Computed values

According to hybrid DFT (HSE06), a bromine-for-oxygen substitution (Br<sub>O</sub>) in rutile titanium dioxide [P4<sub>2</sub>/mnm, no. 136] (remark: the host's gap is unsure; this method missed its lab check) has a charge-state transition level (1+/0) under the CBM of 0.20 eV. At the hybrid DFT (HSE06) level, oxygen vacancy (V_O) in amorphous indium zinc oxide with In:Zn = 1:1 (O site with 3 In + 1 Zn neighbours, averaged over 3 sites) (remark: a learned potential made the glass; not checked against measurements; the RPA puts such levels lower in energy; leaves out sites that trap nothing; some of its traps are shallow in r2SCAN, and may ionise in a larger cell) shows a charge-state transition level (2+/0) under the CBM of -0.27 eV. According to DFT (r2SCAN), a single H trapped at an O vacancy in amorphous In–Si–O with an In:Si cation ratio of 5:1 (site mean) (remark: a learned potential made the glass; not checked against measurements; the RPA puts such levels lower in energy; some of its traps are shallow in r2SCAN, and may ionise in a larger cell; leaves out sites that trap nothing; at some sites another trap is over 1 eV lower) has a charge-state transition level (1+/1-) under the CBM of -1.14 eV and a (+1/-1) charge transition level below the conduction band minimum, after any downhill hop in each charge state of -1.29 eV. At the hybrid DFT (HSE06) level, O interstitial in 2:1:1 (In:Ga:Zn) amorphous In-Ga-Zn oxide (where, in charge state 0, a peroxide bond joins an O with 2.25 and 2.34 Å bonds to In and an O with 2.23, 2.29 and 2.30 Å bonds to In) (remark: a learned potential made the glass; not checked against measurements, and a related check on crystals missed; a single hole may be bound too weakly; one site in one model; includes a lasting rearrangement of the glass) shows a charge-state transition level (1-/2-) under the CBM of 1.31 eV and a charge-state transition level (1-/2-) referenced to the VBM of 0.81 eV. According to DD-PBE0, Cl on O's site in amorphous In-Zn oxide (In:Zn = 1:5) (at an O site originally bonded to In at 2.04 Å, In at 2.08 Å, In at 2.13 Å) (remark: a learned potential made the glass; not checked against measurements; one site in one model; the ion has left its site, so it's more like an interstitial near a neutral vacancy) has a charge-state transition level (1+/1-) under the CBM of -0.15 eV. At the DFT (r2SCAN) level, H interstitial in amorphous In-W-O (In:W = 14:1) (number of atoms: 156, sample index: 5) (remark: a learned potential made the glass; not checked against measurements; the RPA puts such levels lower in energy) shows a (+1/-1) transition level below the conduction band minimum (most stable site for each charge state, hydride only for charge -1) of -1.42 eV and a (+1/-1) charge transition level below the conduction band minimum, between the most stable site of each charge state of -1.03 eV. At the HISS level, O interstitial defect in a low-density amorphous InGaZnO<sub>4</sub> network (5.53 g cm⁻³) (at a site where it rests at charge 0 as a peroxide ion, with O bonded to Zn at 1.89 Å, In at 2.10 Å, and O bonded to Ga at 1.88 Å, Zn at 2.13 Å) (remark: a learned potential made the glass; not checked against measurements, and a related check on crystals missed; a single hole may be bound too weakly; one site in one model) shows a charge-state transition level (0/1-) under the CBM of 0.96 eV, a charge-state transition level (1-/2-) under the CBM of 1.89 eV and a charge-state transition level (1-/2-) referenced to the VBM of 1.41 eV. According to DFT (r2SCAN), H interstitial in amorphous Sn-Zn-O (Sn:Zn = 1:1) (number of atoms: 155, sample index: 6) (remark: a learned potential made the glass; not checked against measurements; the RPA puts such levels lower in energy) has a (+1/-1) transition level below the conduction band minimum (most stable site for each charge state, hydride only for charge -1) of -1.27 eV. At the hybrid DFT (HSE06) level, Cl-doped amorphous Ga-Zn-O (one Cl_O, Ga:Zn = 5:1) (site mean) (remark: a learned potential made the glass; not checked against measurements) shows a charge-state transition level (1+/1-) under the CBM of 0.01 eV. At the DD-RSH-CAM level, an interstitial magnesium atom (Mg<sub>i</sub>) in 2H-molybdenum disulphide [P6<sub>3</sub>/mmc, no. 194] (remark: a lower state may be missing; a less sure level; may be too deep; a charge may not be stable; this method missed its lab check) shows a charge-state transition level (2+/1+) under the CBM of 0.39 eV and a charge-state transition level (1+/0) under the CBM of 0.16 eV. At the hybrid DFT (HSE06) level, oxygen interstitial (O_i) in amorphous In<sub>2</sub>O<sub>3</sub> (where, in charge state 0, a peroxide bond joins an O with 2.15 and 2.40 Å bonds to In and an O with 2.20, 2.23 and 2.26 Å bonds to In) (remark: a learned potential made the glass; not checked against measurements, and a related check on crystals missed; a single hole may be bound too weakly; one site in one model; a lower form of another sort isn't counted) shows a charge-state transition level (1-/2-) under the CBM of 1.13 eV and a charge-state transition level (1-/2-) referenced to the VBM of 0.78 eV. According to HSE06 (relaxed in HSE06), interstitial O in amorphous Ga-Zn oxide (Ga:Zn = 1:2) (at a site where it rests at charge 0 as a peroxide ion, with O bonded to Zn at 1.96 Å, Ga at 1.98 Å, and O bonded to Ga at 1.89 Å, Zn at 2.08 Å) (remark: a learned potential made the glass; not checked against measurements, and a related check on crystals missed; one site in one model) has a charge-state transition level (0/1-) under the CBM of 1.70 eV, a charge-state transition level (1-/2-) under the CBM of 1.63 eV, a charge-state transition level (0/2-) referenced to the VBM of 1.13 eV, a charge-state transition level (0/1-) referenced to the VBM of 1.10 eV and a charge-state transition level (1-/2-) referenced to the VBM of 1.17 eV. At the DFT (r2SCAN) level, interstitial H in amorphous In-Sn oxide (In:Sn = 5:1) (mean over sites) (remark: a learned potential made the glass; not checked against measurements; the RPA puts such levels lower in energy; some of its traps are shallow in r2SCAN, and may ionise in a larger cell) shows a charge-state transition level (1+/1-) under the CBM of -1.35 eV and a (+1/-1) charge transition level below the conduction band minimum, after any downhill hop in each charge state of -1.35 eV. According to HSE06 (relaxed in HSE06), interstitial O in amorphous Ga-Zn oxide (Ga:Zn = 1:5) (at a site where it rests at charge 0 as a peroxide ion, with O bonded to Zn at 2.02 Å, Zn at 2.03 Å, Zn at 2.10 Å, and O bonded to Zn at 1.96 Å, Zn at 2.16 Å) (remark: a learned potential made the glass; not checked against measurements, and a related check on crystals missed; the RPA puts such levels lower in energy; one site in one model; a lower form exists; includes a lasting rearrangement of the glass) has a charge-state transition level (0/2-) under the CBM of 1.07 eV. At the hybrid DFT (HSE06) level, a boron-for-oxygen substitution (B<sub>O</sub>) in WO<sub>3</sub> (tungsten(VI) oxide) [P2<sub>1</sub>/c, no. 14] (site 4e (2 × W, mean bond length 1.91 Å)) (remark: a lower state may be missing; a less sure level; may be too shallow; an unsure finite-size correction; the host's gap is unsure) shows a charge-state transition level (5+/4+) under the CBM of 0.35 eV. According to hybrid DFT (HSE06), O interstitial in 2:1:2 (In:Ga:Zn) amorphous In-Ga-Zn oxide (at a site where it rests at charge 0 as a peroxide ion, with O bonded to Zn at 1.99 Å, Zn at 2.05 Å, and O bonded to Ga at 2.10 Å, In at 2.24 Å, Zn at 2.25 Å) (remark: a learned potential made the glass; not checked against measurements, and a related check on crystals missed; the RPA puts such levels lower in energy; one site in one model) has a charge-state transition level (0/2-) under the CBM of 0.84 eV.